DFT results

When CdTh2N2Se2 (P4_2/nmc, No. 137) is calculated with r2SCAN, the electron effective mass is 0.29 electron masses.
When YPtSn3 (Cmmm, No. 65) is calculated with r2SCAN, the electrons per atom (filled shells, Sn 5p) is 2.7 and the band centre from the Fermi level (filled shells, Sn 5p) is -3.66 eV.
When K2SrGaBr5 (Cmc21) is calculated with r²SCAN+rVV10, the mean Bader basin volume (K) is 22.8 Å³, the mean Bader basin volume (Sr) is 19.4 Å³, the mean Bader basin volume (Ga) is 26.6 Å³ and the mean Bader basin volume (Br) is 43.5 Å³.
We ran r²SCAN+rVV10 on C11H15NO2 (P21) and found that its nearest neighbours (H–O) is 0.98 Å, its nearest neighbours (H–N) is 1.01 Å, its nearest neighbours (C–H) is 1.08 Å, its nearest neighbours (C–C) is 1.38 Å and its nearest neighbours (C–N) is 1.38 Å.
When La2Ir3Ga5 (Ibam, No. 72) is calculated with r2SCAN, the interband ε2 (3 eV) is 14 and the interband ε2 (5 eV) is 11.
We ran r²SCAN+rVV10 on La6SbAs3P2 (C2/m) and found that its interband ε2 (3 eV) is 8.8 and its interband ε2 (5 eV) is 7.5.
When MnPd5Cu6 (Immm, No. 71) is calculated with r2SCAN, the volume is 13.3 Å³ per atom.
We ran r²SCAN+rVV10 on La4SiTeSe2 (P2/m, No. 10) and found that its colour CIELAB (L*) is 58, its colour CIELAB (a*) is 1, its colour CIELAB (b*) is -1 and its colour CIELAB (C*) is 2.
We ran r²SCAN+rVV10 on Sr2CaUP4 (P2/m, No. 10) and found that its volume is 25.5 Å³ per atom.
When HgAsP (Cm) is calculated with r²SCAN+rVV10, the unscreened plasma energy of free electrons is 2.60 eV, the least unscreened plasma energy over polarisations is 1.95 eV, the lowest plasmon is 15.29 eV, the interband onset is 0.69 eV, the sunlight absorbed by an opaque piece is 60 % and the daylight through a 10 nm film is 33 %.
When La3Y13O24 (C2, No. 5) is calculated with r2SCAN, the bulk over shear modulus is 2.38, the longitudinal sound speed is 6.49 km/s, the transverse sound speed is 3.37 km/s, the mean sound speed is 3.77 km/s, the Debye temperature is 450 K and the minimum lattice thermal conductivity is 1.2 W/(m K).
When Ba2Co2AlF11 (P3_2, No. 145) is calculated with r²SCAN+U, the field gradient Vzz (Al) is 1.55 ×10²¹ V/m², the field gradient's asymmetry (Al) is 0.75, the quadrupole coupling size (Al) is 5.50 MHz and the highest NQR line (Al) is 1.52 MHz.
We ran r²SCAN+rVV10 on YSeI (Pmmn) and found that its electron effective mass is 1.00 electron masses.
We ran r2SCAN on Zn2SiO5 (Imm2) and found that its energy above hull is 116 meV/atom, its cohesive energy is 4.59 eV/atom and its density is 3.66 g/cm³.
When zirconium(IV) sulfide (R-3m, No. 166) is calculated with r²SCAN+rVV10, the mean Bader charge (Zr) is 2.19 e and the mean Bader charge (S) is -1.10 e.
We ran r2SCAN on CuScGeSe3 (Cmcm, No. 63) and found that its formation energy is -0.83 eV per atom.